Calculated properties

- ordered In0.5Ga1.5NAs [No. 6], In_{As}[0] (next to 3 Ga and 1 In), 32-atom cell, from the pure elements: r²SCAN+SOC (remark: doubtful: it includes the strain energy of another functional's geometry) formation enthalpy 2.36 eV
- WZn6 [No. 225], v_{W}[0], 28-atom cell, Zn-rich: SCAN+rVV10 (remark: doubtful: it includes the strain energy of another functional's geometry) formation enthalpy 2.84 eV
- ordered LiCl0.5Br0.5 [No. 115], v_{Br}[0], 32-atom cell, from the pure elements: revTPSS (remark: doubtful: it includes the strain energy of another functional's geometry) formation enthalpy 4.11 eV
- Zr4InGeN2 [No. 187], N_{i}[0], 32-atom cell, from the pure elements: BEEF-vdW (remark: doubtful: it includes the strain energy of another functional's geometry) formation enthalpy 0.52 eV
- AgCu4AuSn2 [No. 38], Cu_{Au}[0], 32-atom cell, from the pure elements: hybrid DFT (HSE06) (remark: doubtful: it includes the strain energy of another functional's geometry) formation enthalpy 0.14 eV
- LuSi2NbO8 [I-4], neutral Lu vacancy, 60-atom cell, from the pure elements: DFT-PBEsol formation enthalpy 14.60 eV
- RbKAuSb [P21/m], neutral Rb vacancy, 32-atom cell, from the pure elements: DFT (r2SCAN) formation enthalpy 1.50 eV
- HfNi6Si4 [No. 187], v_{Ni}[0] (12-fold site), 33-atom cell, from the pure elements: rMS-RPBEl (remark: doubtful: it includes the strain energy of another functional's geometry) formation enthalpy 1.56 eV
- Sr3Ag2In9 [No. 12], H_{i}[0], 28-atom cell, from the pure elements: optB88-vdW (remark: doubtful: it includes the strain energy of another functional's geometry) formation enthalpy 0.34 eV
- Ag2MnAlS4 [No. 82], v_{Ag}[0] (site 2 of 2), 32-atom cell, from the pure elements: MS-PBEl (remark: doubtful: it includes the strain energy of another functional's geometry) formation enthalpy 0.89 eV
- MgLa2Au3Ga4 [No. 115], v_{La}[0], 30-atom cell, from the pure elements: DFT-PBEsol formation enthalpy 4.08 eV
- Zr4AlGe7 [C2], neutral Al vacancy, 48-atom cell, from the pure elements: SevenNet-0 (machine-learned potential) formation enthalpy 0.94 eV
- Co6Ga5Al [No. 65], v_{Ga}[0] (site 2 of 3), 36-atom cell, from the pure elements: GAM (remark: doubtful: it includes the strain energy of another functional's geometry) formation enthalpy 3.50 eV
- Y2NCl3 [No. 60], v_{Cl}[0] (8-fold site), 24-atom cell, from the pure elements: DFT (r2SCAN) (remark: doubtful) formation enthalpy 4.68 eV
- Ti3S5Te [No. 156], O_{i}[0], 36-atom cell, from the pure elements: rVV10 formation enthalpy -0.92 eV
- NbFe2In [Fm-3m], neutral In-on-Fe antisite, 32-atom cell, from the pure elements: OFR2 (remark: doubtful: it includes the strain energy of another functional's geometry) formation enthalpy 1.89 eV
- InGaP2 [P3m1], neutral Ga-on-P antisite (next to 1 Ga and 3 In), 36-atom cell, from the pure elements: DFT (LDA) (remark: doubtful: it includes the strain energy of another functional's geometry) formation enthalpy 1.91 eV
- SrCa2YSe4 [No. 10], Sr_{Ca}[0] (site 2 of 2), 32-atom cell, from the pure elements: PET-OMat-S (machine-learned potential) formation enthalpy 0.16 eV
- ZnN6 [C2], neutral N vacancy (site 8 of 8), 42-atom cell, Zn-rich: r²SCAN+D3(BJ)-ATM (remark: doubtful: it includes the strain energy of another functional's geometry) formation enthalpy 0.48 eV
- Ga6AlAs6Sb [R3m], neutral Sb interstitial, 42-atom cell, from the pure elements: DFT (LDA) (remark: doubtful: it includes the strain energy of another functional's geometry) formation enthalpy 3.57 eV
- ordered In0.75Ga0.25P0.75As0.25 [No. 38], Ga_{As}[0], 32-atom cell, from the pure elements: hybrid DFT (HSE06) (remark: doubtful: it includes the strain energy of another functional's geometry) formation enthalpy 2.55 eV
- ScHfRhZn [No. 216], Hf_{Zn}[0], 32-atom cell, from the pure elements: DFT-PBEsol formation enthalpy 1.51 eV
- Fe3Co [No. 129], v_{Fe}[0] (site 2 of 3), 32-atom cell, Co-rich: DFT (r2SCAN) formation enthalpy 2.50 eV
- Rb2Mo3As3 [P-6m2], neutral Mo vacancy (site 2 of 2), 32-atom cell, from the pure elements: DFT (r2SCAN) formation enthalpy 2.01 eV
- FeCo2PtNi4 [No. 47], v_{Co}[0], 32-atom cell, from the pure elements: DFT (r2SCAN) formation enthalpy 1.50 eV
- La3RhAl3Ge2 [No. 157], Al_{Ge}[0], 27-atom cell, from the pure elements: DFT (r2SCAN) formation enthalpy 1.14 eV
- CaCu2Ga3 [No. 191], Ga_{Cu}[0], 36-atom cell, from the pure elements: PET-OMat-S (machine-learned potential) formation enthalpy 0.33 eV
- Pd12Au3Sb [P4/mmm], neutral Au-on-Pd antisite (site 5 of 5), 32-atom cell, from the pure elements: DFT (r2SCAN) formation enthalpy 0.21 eV
- Cd4ZnTe5 [Cm], neutral Cd vacancy (site 1 of 4), 30-atom cell, from the pure elements: vdW-DF (remark: doubtful: it includes the strain energy of another functional's geometry) formation enthalpy 1.59 eV
- ZrAu6Ag [C2/m], neutral Au vacancy (next to 2 Ag, 8 Au and 2 Zr), 32-atom cell, from the pure elements: SevenNet-0 (machine-learned potential) formation enthalpy 0.67 eV
- RbK2Bi [No. 225], v_{Rb}[0], 32-atom cell, from the pure elements: DFT (LDA) (remark: doubtful: it includes the strain energy of another functional's geometry) formation enthalpy 0.83 eV
- La2Ir2Ni [No. 12], v_{Ir}[0], 30-atom cell, from the pure elements: r²SCAN+SOC (remark: doubtful: it includes the strain energy of another functional's geometry) formation enthalpy 1.90 eV